Task: estimate the rVV10 result for a neutral S-site vacancy (site 2 of 2) in Ga1 In7 S2 Se6 (No. 156) (48-atom cell, μi = μi(pure element)).
Answer: defect formation energy 2.42 eV

Task: estimate the PET-OMat-S (machine-learned potential) result for a neutral Zn-site vacancy (site 8 of 8) in S1 Se7 Zn8 (No. 156) (48-atom cell, μi = μi(pure element)).
Answer: defect formation energy 3.22 eV

Task: estimate the SevenNet-l3i5 (machine-learned potential) result for a neutral W-site vacancy (next to 4 Mo and 4 W) in Mo3 W4 (No. 12) (in the molybdenum-rich limit, using a cell of 28 atoms).
Answer: defect formation energy 3.34 eV

Q: What does PET-OMat-S (machine-learned potential) give for a neutral Ba-site vacancy in Ba3 In4 Ir4 (No. 121) (33-atom cell, μi = μi(pure element))?
A: The defect formation energy is 2.08 eV.

Task: estimate the PBEsol result for a neutral Ru-site vacancy (next to 8 Al, 2 Co and 4 Ru) in Al4 Co2 Nb1 Ru3 (No. 99) (40-atom cell, μi = μi(pure element)).
Answer: defect formation energy 1.58 eV

Q: What does MACE-MPA-0 (machine-learned potential) give for a neutral Ti-on-Pt antisite (next to 2 Pt, 8 Si and 4 W) in TiWPt2Si4 (P4/mmm) (32-atom cell, from the pure elements)?
A: The defect formation energy is 0.11 eV.

Q: What does HSE06 give for a neutral Se vacancy in CsHSe (P-1) (36-atom cell, from the pure elements) (remark: doubtful: it includes the strain energy of another functional's geometry)?
A: The defect formation energy is 2.22 eV.

Task: estimate the SCAN+rVV10 result for a neutral V vacancy (site 3 of 3) in V3Cr3Mn2 (Pmmm) (32-atom cell, from the pure elements) (remark: doubtful: it includes the strain energy of another functional's geometry).
Answer: defect formation energy 4.59 eV

Q: What does rev-vdW-DF2 give for a neutral Se-site vacancy in S2 Se1 Si1 Y4 (No. 10) (32-atom cell, μi = μi(pure element)) (remark: doubtful: it includes the strain energy of another functional's geometry)?
A: The defect formation energy is 4.30 eV.

Q: What does r²SCAN give for a neutral N interstitial defect in La1 Se5 Y4 (No. 166) (30-atom cell, μi = μi(pure element))?
A: The defect formation energy is -1.46 eV.

Q: What does HSE06 give for a neutral Ge-site vacancy (site 4 of 5) in C2 Ge5 Si5 (No. 1) (24-atom cell, μi = μi(pure element)) (remark: doubtful: it includes the strain energy of another functional's geometry)?
A: The defect formation energy is 1.66 eV.

Task: estimate the HSE06 result for a neutral Zn-site vacancy in Ge2 O6 Sn1 Zn1 (No. 146) (40-atom cell, μi = μi(pure element)) (remark: doubtful: it includes the strain energy of another functional's geometry).
Answer: defect formation energy 0.52 eV

Task: estimate the MACE-MPA-0 (machine-learned potential) result for a neutral Si-site vacancy (5-fold site) in Eu1 Rh1 Si3 (No. 107) (25-atom cell, μi = μi(pure element)).
Answer: defect formation energy 1.89 eV

Q: What does HSE06 give for a neutral Se-site vacancy (site 3 of 6) in Rb2 Se5 Si2 (No. 15) (36-atom cell, μi = μi(pure element))?
A: The defect formation energy is 1.46 eV.

Q: What does r²SCAN give for a neutral Ti vacancy (6-fold site) in Ti10PdSb5 (C2) (32-atom cell, from the pure elements)?
A: The defect formation energy is 1.83 eV.

Q: What does r²SCAN give for a neutral K self-interstitial in Cl6 K1 Na2 Sb1 (No. 146) (30-atom cell, μi = μi(pure element)) (remark: doubtful: it includes the strain energy of another functional's geometry)?
A: The defect formation energy is -0.78 eV.